Computed values

Within EAM (force field), L12 PdCu3 (space group Pm-3m) is found to have a bulk modulus of 123 GPa.
Fe3Al (space group Fm-3m) (-3.6% uniaxial strain along [111], other dimensions held) was studied in HSE06, where its computed band gap equals 0.00 eV. As measured, unstrained Fe3Al (Fm-3m) has a band gap of 0 eV (metallic, no gap).
Within HSE06, LaAgZn2 (space group Fm-3m) (on the lattice of ZrAgZn2) is found to have a computed band gap of 0.00 eV.
rhombohedral BaSr2Sc4O9 (space group R-3m) was studied in mBEEF, where its computed band gap equals 3.43 eV.
Within optB86b-vdW, trigonal Pb5SnSe6 (space group P-3m1) is found to have a computed smallest direct gap of 0.184 eV.
Within PBEsol, trigonal Ti3CoIr2Si3 (space group P3m1) is found to have a formation energy of -0.46 eV per atom.
Within rev-vdW-DF2, TlInBiH (space group P3m1) (remark: without LO-TO splitting) is found to have a highest zone-center phonon frequency of 1299 cm⁻¹.
Within GLLB-SC, CuPt-ordered Ga2PAs (space group R3m) is found to have a mean electron effective mass of 0.11 electron masses.